Computed values

Compound  Space group  System  Theory  Remark  Result
SnGe₃O₄  P1  -  DD-r²SCANH  -  theoretical electronic band gap 3.05 eV
Ti₃Nb₃Au₂ intermetallic  R32  -  GGA-PBEsol  -  lowest optical phonon frequency at Γ (imaginary shown as negative) 89.24 cm⁻¹; phonon-limited basal-plane resistivity at room temperature 61.11 uOhm cm; phonon contribution to the c-axis resistivity at room temperature 66.40 uOhm cm; electron-phonon mass enhancement parameter λ 0.307; conduction-electron mean free path at room temperature 5.276 nm
Ge3CO8  P1  on the lattice of Si3CO8  GGA-PBEsol  without LO-TO splitting  highest optical phonon frequency at Γ 1086 cm⁻¹
In₂SnTeO₈  Cmmm  at a pressure of 6 GPa  r²SCAN  -  lowest optical phonon frequency at Γ (imaginary shown as negative) 64.04 cm⁻¹
CsAuF6  R-3  -2% biaxial strain in the (10-10) plane  SOGGA11-X  -  theoretical minimum vertical band gap 7.083 eV
NaLiTe  F-43m  -  AK13  -  hole effective mass (harmonic mean over directions) 1.076 m_0
Sb2SnSe5  P1  -  SCAN+rVV10  -  average electron effective mass 0.70 m_0
V3NbC2N2  Pmm2  -  rVV10  -  DOS near EF (about ±0.2 eV) 0.669 states/eV per atom; spin polarization ratio near the Fermi energy 7.96 %; largest local magnetic moment (spin contribution) 0.259 Bohr magnetons